Simulation summary

At the B2GP-PLYP-D3(BJ)//ωB97X-D3(BJ) level, the gas-phase dissociative electron attachment e⁻ + Ru(C4H6)(CO)3 → Ru(CO)3⁻ + 1,3-C4H6 (ligand: butadiene) (remark: not checked against measurements) shows a thermodynamic threshold energy at 0 K of 0.91 eV.
According to HSE06 on r²SCAN geometries, SiGe (F-43m) with Sb replacing 3.12% of the Si atoms (7.3×10²⁰ cm⁻³) (chemically ordered alloy, periodic neutral impurities, r2SCAN lattice of the undoped host, spin-orbit coupling neglected) (remark: not checked against measurements) has an rms electron–impurity matrix element times supercell volume at momentum transfer 0.57 Å⁻¹, 0.04 eV from the band edge of 6 eV Å³.
According to r²SCAN, an O atom (neighbours Zn at 1.98 Å (which has 4 O), In at 2.13 Å (6 O), Ga at 2.18 Å (5 O), In at 2.20 Å (6 O)) in amorphous InGaZnO4 (cooled at 3 K/ps) (defect-free, quenched sample 1) (remark: not checked against measurements; a learned potential made the glass) has a ΔEB(O 1s, initial state) with respect to the pristine-film O average of -0.17 eV.
According to rev-vdW-DF2, SiH3Me adsorbed on bare Cu(111) (coverage 1.14 per nm², intact) (remark: the same calculation in r2SCAN+rVV10 missed its lab check) has an E_slab+ads − E_slab − E_ads,free of -0.37 eV.